Computed values

- the aqueous cleavage of the Si-N bond of SiF3-N(SiH3)2 (a cluster model of silicon nitride) by water, 6 further explicit waters, in pure water, associative path: ωB97M-V/SMD//B3LYP-D4 (remark: this method missed its lab check) free energy of the Si–N bond-breaking transition state TS4 relative to the isolated reactants at 25 °C 10.9 kJ/mol, Gibbs free energy of the product complex relative to the separated reactants at 25 °C -22.2 kJ/mol
- the aqueous cleavage of the Ta-O bond of TaO(OH)2-OTaO(OH)2 (a cluster model of Ta2O5) by HO2⁻ (keeping its O-O bond), 3 further explicit waters, etchant at 1 mol/L, a path on which the metal first binds the new group: LC-ωPBE-D3(BJ)/SMD//B3LYP-D4 (remark: this method missed its lab check; includes the metal's uptake of water; the metal may hold too few waters; forms with a further bridge, which can be much lower, were left out) Gibbs free energy change at 25 °C from the separated reactants to transition state 4 (in which 2 H transfers occur) -108.0 kJ/mol, Gibbs energy of the fourth intermediate relative to the separated reactants, with the bond whole and a new group other than water on the metal, 25 °C -156.3 kJ/mol, Gibbs free energy of the product complex relative to the separated reactants at 25 °C -127.3 kJ/mol
- splitting of the Si–N linkage of Si(OSiH3)(NH2)2-NHSiH3 (a molecular model of silicon oxynitride) by the H2F3⁻ anion in aqueous media, plus 3 explicit H2O, etchant conc. 1 M, proceeding associatively: ωB97M-V/SMD//B3LYP-D4 (remark: this method missed its lab check; in ωB97M-V/SMD it lies below a neighboring minimum, so is no barrier from that side) ΔG(isolated reactants → H-transfer TS4) at 25 °C -48.8 kJ/mol
- the aqueous cleavage of the Si-O bond of SiF3-OGa(OH)2(H2O) (a cluster model of a silicate of Ga) by acid hydrolysis with H3O⁺, 3 further explicit waters, etchant at 1 mol/L, associative path: r²SCAN-D4/SMD//B3LYP-D4 (remark: this method missed its lab check; includes the metal's uptake of water; the metal may hold too few waters; forms with a further bridge, which can be much lower, were left out) free energy of the fourth transition state (Si–O bond breaking with hydrogen transfer) with respect to the isolated reactants at 25 °C 9.1 kJ/mol, Gibbs free energy of the product complex relative to the separated reactants at 25 °C -16.1 kJ/mol
- Si-O scission by HF2⁻(aq) in SiF3-OSn(OH)3 (Sn silicate cluster), plus 3 explicit H2O, etchant conc. 1 M, proceeding associatively: r²SCAN-D4/SMD//B3LYP-D4 (remark: this method missed its lab check; in ωB97M-V/SMD it lies below a neighboring minimum, so is no barrier from that side; includes the metal's uptake of water; the metal may hold too few waters; forms with a further bridge, which can be much lower, were left out) Gibbs free energy change at 25 °C from the separated reactants to transition state 4 (in which 2 H transfers occur) -83.5 kJ/mol
- Zn–Te bond oxidation in Zn(OH)(H2O)2-TeH (ZnTe cluster model) by aqueous Br2, 3 extra explicit H2O, [etchant] = 1 M, multistep oxidation pathway: LC-ωPBE-D3(BJ)/SMD//B3LYP-D4 (remark: this method missed its lab check; the vibrations don't confirm a saddle; includes the metal's uptake of water; the metal may hold too few waters) Gibbs energy of the fourth transition state relative to the separated reactants (Zn-Br forms and Zn-Te breaks, 25 °C) -149.7 kJ/mol
- Si-N bond breaking by H2O, with assistance from H3PO4, in the water-solvated SiF3-NHCH3 cluster model of SiCN, plus 3 explicit H2O, etchant conc. 1 M, proceeding associatively: ωB97M-V/SMD//B3LYP-D4 (remark: this method missed its lab check) free energy of the fourth transition state (Si–O bond breaking with hydrogen transfer) with respect to the isolated reactants at 25 °C -17.3 kJ/mol, ΔG(separated reactants → adduct Int4) at 25 °C -51.2 kJ/mol, ΔG of TS5 (Si–N cleavage) vs. separated reactants at 25 °C -5.5 kJ/mol, Gibbs free energy of the product complex relative to the separated reactants at 25 °C -71.8 kJ/mol
- H3PO4-induced splitting of the Si–N bond in a water-solvated silicon nitride cluster (SiF3-NHSiH3), plus 4 explicit H2O, etchant conc. 1 M, proceeding associatively: r²SCAN-D4/SMD//B3LYP-D4 (remark: this method missed its lab check; in ωB97M-V/SMD it lies below a neighboring minimum, so is no barrier from that side) ΔG(isolated reactants → H-transfer TS4) at 25 °C -40.9 kJ/mol
- NH3-induced splitting of the Si–N bond in a water-solvated silicon nitride cluster (Si(NH2)3-NH2), plus 3 explicit H2O, etchant conc. 1 M, proceeding associatively: PBE0-D3(BJ)/SMD//B3LYP-D4 (remark: this method missed its lab check; in ωB97M-V/SMD it lies below a neighboring minimum, so is no barrier from that side) free energy of the Si–N bond-breaking transition state TS4 relative to the isolated reactants at 25 °C 51.1 kJ/mol
- cleavage of the Si–O bond by aqueous F⁻ in the SiF3-OSiH3 cluster model of SiO2, +1 explicit H2O, [etchant] = 1 M, associative route: DLPNO-CCSD(T)/CBS//B3LYP-D4 plus ωB97M-V/SMD solvation (remark: this method missed its lab check; with so few waters the separated reactants lie too high, so the etchant seems too reactive) free energy of the Si–O bond-breaking transition state TS4 relative to the isolated reactants at 25 °C -29.1 kJ/mol, Gibbs free energy of the product complex relative to the separated reactants at 25 °C -63.9 kJ/mol
- the aqueous cleavage of the Si-Si bond of SiF3-Si(SiH3)(GeH3)2 (a cluster model of SiGe) by F⁻, 3 further explicit waters, etchant at 1 mol/L, associative path: r²SCAN-D4/SMD//B3LYP-D4 (remark: this method missed its lab check; in ωB97M-V/SMD it lies below a neighboring minimum, so is no barrier from that side) ΔG(isolated reactants → H-transfer TS4) at 25 °C -13.5 kJ/mol
- HF2⁻-mediated Si–Ge bond scission in the SiGe model cluster SiH2(GeH3)-GeH3 in water, plus 4 explicit H2O, etchant conc. 1 M, proceeding associatively: r²SCAN-D4/SMD//B3LYP-D4 (remark: this method missed its lab check; in ωB97M-V/SMD it lies below a neighboring minimum, so is no barrier from that side) ΔG(isolated reactants → H-transfer TS4) at 25 °C 56.3 kJ/mol